First-principles data

* orthorhombic PtSiSb [Pbca, no. 61]: HSE06 calculated band gap 0.38 eV
* monoclinic Sr₃Si₂As₄ [C2/c, no. 15]: HSE06 calculated band gap 1.49 eV